## M-phase (P21/c) HfO2 (001) film with 6 layers of metal ions and vacuum on both sides, 2×1 cell, bare faces, 2 samarium in place of hafnium and 1 oxygen vacancy per 53 Å² cell, dopants in the middle layers
PBEsol on r2SCAN+rVV10 geometries results
remark: not checked against measurements; the doped film is only metastable
Sm dopant solution energy vs. bixbyite Sm2O3 taken in and monoclinic HfO2 expelled: 0.828 eV per Sm
magnitude of the doping-induced change in the vacuum-level step: 0.50 eV

## bare Cu2O(111), C atom (in C2H5; bonded to 2 H and C, and to O of the surface) of reacted ZnEt2 (split into C2H5Zn (on Cu and O) and C2H5O (with O from the slab, with no bond to the surface)), coverage 0.81 per nm²
r2SCAN ΔSCF on r2SCAN+rVV10 geometries results
remark: not checked against measurements; another termination may be more stable; the surface is metastable, as it has a lower form; includes a rearrangement of the slab; other products may be lower
ΔEIS(C 1s) relative to C bonded to 2 H, C and Zn in ZnEt2 gas: 2.84 eV

## β-Si3N4(0001) surface with 6.0 NH2/nm² and 6.0 NH/nm², reaction N-InMe(NH2)* + NH3 → N-In(NH2)2* + CH4 (co-reactant's ligand exchange; following N-H* + InMe3 → N-InMe2* + CH4 and then N-InMe2* + NH3 → N-InMe(NH2)* + CH4; the grafted In is bonded to one N and two NH2 of the surface), 1.50 nm² supercell
transition-state theory on rev-vdW-DF2//r2SCAN+rVV10 results
remark: r2SCAN+rVV10 missed its lab check on barriers
log10 of the reaction rate per free site (s⁻¹) from the gas phase at 1 Torr and 100 °C: -12.4
log10 of the reaction rate per free site (s⁻¹) from the gas phase at 1 Torr and 200 °C: -9.3
log10 of the reaction rate per free site (s⁻¹) from the gas phase at 1 Torr and 300 °C: -7.2
log10 of the reaction rate per free site (s⁻¹) from the gas phase at 1 Torr and 400 °C: -5.7
log10 of the first-order rate constant in s⁻¹ for barrier crossing from the adsorbed state at 100 °C: -6.6
log10 of the first-order rate constant in s⁻¹ for barrier crossing from the adsorbed state at 200 °C: -2.6

## splitting of Si(CH3)(OH)2–CH3 (a cluster mimicking low-k organosilica) at the Si–C bond by HF under aqueous conditions, extra explicit H2O: 3, etchant: 1 mol/L, mechanism: dissociative
DLPNO-CCSD(T)/CBS//B3LYP-D4 plus ωB97M-V/SMD solvation results
remark: this method missed its lab check
largest free energy barrier at 25 °C measured from the reactants or any preceding minimum: 178.7 kJ/mol
log10 of the Eyring rate constant per bond (s⁻¹) at 25 °C and 1 M etchant: -18.5

## Ir(111), with a quarter layer of O in fcc hollows (2×2), C atom (in C7H9Ru; bonded to H, 2 C and Ru; one of 4 alike) of the adsorbed product of the step Ru(EtCp)2 → Ru(EtCp)* + EtCp*, coverage 0.98 per nm²
RPBE ΔSCF on r2SCAN+rVV10 geometries results
remark: not checked against measurements; the product may have lower forms
core-level C 1s binding-energy shift (relative to C bonded to H, 2 C and Ru in gaseous Ru(EtCp)2, the lower in binding energy of 2 such, after adding the adsorbate-free surface's work function): 0.12 eV

## near-interface Si dangling bond with three O back-bonds at SiO2/Si(110), 4.3 Å into the amorphous SiO2 from interface 2, total charge 0, reaction: Si• + NH3 → Si-NH2 + H
DFT-r2SCAN results
remark: one path at one site in one model; the bonds that change differ from those named; only H's modes are counted; not checked against measurements
zero-point energy of the transition state minus that of the reactant state, with hydrogen: -0.261 eV
ΔE_ZPE‡ (forward, D): -0.185 eV
ΔE_ZPE,rev (H): 0.025 eV
ZPVE correction to the reverse reaction barrier with D: 0.017 eV
zero-point energy correction to the reaction energy, with hydrogen: -0.286 eV
ZPE correction to ΔE_rxn with D in place of H: -0.202 eV

## CH2CCHCC_ads → CHCCHCC_ads + H_ads on aluminum-terminated NiAl(100)
RPBE//rev-vdW-DF2 results
remark: not checked against measurements
reaction energy E_rxn, non-interacting separate adsorbates: -0.39 eV

## Au_2 on clean RuO2(110), unreacted adsorbed state
r2SCAN+rVV10 results
remark: this method missed its lab check; the slab's magnetism may be an artefact
total energy difference, heaped or upright configuration minus flat-lying configuration: 1.32 eV